Calculated properties

When a neutral Cd vacancy in CdAl3SiP5 (space group P21) is calculated with r2SCAN meta-GGA, the vacancy-induced change in total magnetic moment is 2 μ_B.
We ran r²SCAN+U on lithium orthovanadate (Li3VO4) (space group Pnma, orthorhombic) and found that its bulk modulus B0 is 67 GPa.
We ran r2SCAN meta-GGA on Th5Be4Ga2Si5 (space group P-6m2) and found that its electronic DOS g(EF) is 0.255 per eV per atom.
When the (010) surface of NaB3C2N2 (space group Pm) is calculated with r²SCAN+rVV10 (remark: may be polar), the surface energy per unit area is 0.46 J/m^2.
We ran r²SCAN+rVV10 on K2LiTe (space group R3m) and found that its bulk modulus B0 is 11 GPa.
When Mn2Ni3Sb4 (space group P42/m, tetragonal) is calculated with r2SCAN meta-GGA, the maximum local moment m_max is 3.81 μ_B, the μ0M is 0.00 T, the abs((N_↑ − N_↓)/(N_↑ + N_↓)) at EF is 0.00 % and the ferromagnetic stabilization energy relative to the lowest competing magnetic order is -49 meV per magnetic atom.
We ran r2SCAN meta-GGA on delta-AuSn (space group P63/mmc, hexagonal) and found that its bulk modulus B0 is 86 GPa.
We ran r2SCAN meta-GGA on B4FeY (space group Pbam, orthorhombic) and found that its shear modulus is 190 GPa and its elastic modulus (E) is 429 GPa.
When Cl8CsK3Sn2 (space group P1, triclinic) is calculated with HSE06 hybrid DFT, the theoretical minimum vertical gap between the valence and conduction bands is 4.82 eV and the theoretical band gap in the presence of spin-orbit coupling is 4.69 eV.
When AlAs2GaSe4Zn4 (space group Pmm2, orthorhombic) is calculated with r2SCAN meta-GGA, the theoretical VBM–CBM gap is 1.75 eV.
When CsBa12O12 (space group Fmmm) is calculated with r²SCAN+rVV10, the formation energy from the elements is -2.62 eV atom⁻¹.
When Ga2In5N7 (space group P21, monoclinic) is calculated with a fit to the RPA's screening (on r²SCAN's bands), the screening wavenumber is 1.33 Å⁻¹.
We ran r2SCAN meta-GGA on Cu2GaSc3 (space group Fd-3m, cubic) and found that its formation energy from the elements is -0.36 eV atom⁻¹.
When a (031)-oriented surface of CaF6Sr2 (space group Immm, orthorhombic) is calculated with r²SCAN+rVV10, the surface energy per unit area is 0.55 J/m^2.
When Hf4In2N3 (space group R-3m, rhombohedral) is calculated with r2SCAN meta-GGA, the density is 11.77 g/cc, the cohesive energy (E_coh) is 6.07 eV atom⁻¹ and the electronic DOS g(EF) is 0.511 per eV per atom.
When Sn6TiZr11 (space group P-31m, trigonal) is calculated with r2SCAN meta-GGA, the formation energy from the elements is -0.51 eV atom⁻¹.
When YMgNi4 (space group F-43m) is calculated with r2SCAN meta-GGA, the cell volume per atom is 13.9 Å3/atom.
We ran r2SCAN meta-GGA on the (11-20) surface of Ba3MgSi2O8 (space group P-3m1) and found that its surface energy per unit area is 0.89 J/m^2.
When La3O12Sb5 (space group I-43m, cubic) is calculated with r2SCAN meta-GGA, the formation energy from the elements is -2.37 eV atom⁻¹.
When In2La3RbTe3 (space group P3m1, trigonal) is calculated with r²SCAN+rVV10, the shear modulus is 24 GPa and the elastic modulus (E) is 60 GPa.
We ran r2SCAN meta-GGA on Mo2GeCAs (space group P3m1) and found that its cell volume per atom is 14.8 Å3/atom.
We ran r2SCAN meta-GGA on Ti2RuOs (space group Fm-3m) and found that its density is 11.06 g/cc, its energy relative to the most stable decomposition products is -3 meV per atom, its cohesive energy (E_coh) is 6.77 eV atom⁻¹ and its electronic DOS g(EF) is 0.19 per eV per atom.
When ilmenite-type O3SnTi is calculated with r²SCAN+U+rVV10, the cell volume per atom is 15.2 Å3/atom.
We ran r2SCAN meta-GGA on interstitial H in TaVAl2B8 (space group Pmma) and found that its total magnetic moment of the cell with one extra H atom relative to the pristine cell is 0.92 μ_B.
When AgBSe4Zn2 (space group I-42m, tetragonal) is calculated with r2SCAN meta-GGA, the net magnetization is 0.00 μ_B/atom.
We ran r²SCAN+rVV10 on a (102)-oriented surface of Ge4O10Pb (space group Pnnm, orthorhombic) (remark: about 0.4 eV less on a face of like energy) and found that its semi-local DFT ionization potential (IP) is 8.15 eV and its electron affinity at the semilocal level is 6.86 eV.
We ran r2SCAN meta-GGA on Na2HgGeO4 (space group Pc) and found that its shear modulus is 19 GPa and its elastic modulus (E) is 52 GPa.
We ran DFT (PBEsol) on Hf5N4Te4 (space group P2/m) and found that its cell volume per atom is 19.0 Å3/atom.
We ran r²SCAN+D4 on GaSiTe (space group R-3m, rhombohedral) and found that its net magnetization is 0.00 μ_B/atom.
We ran r2SCAN meta-GGA on Sm2Ti2O7 (space group Fd-3m) and found that its formation energy from the elements is -3.60 eV atom⁻¹.
When AgCsHg2Si2Te6 (space group P-1, triclinic) is calculated with r²SCAN+rVV10, the formation energy from the elements is -0.30 eV atom⁻¹.
We ran r²SCAN+rVV10 on Sn2Te3Tl2 (space group R-3m, rhombohedral) and found that its cell volume per atom is 33.0 Å3/atom.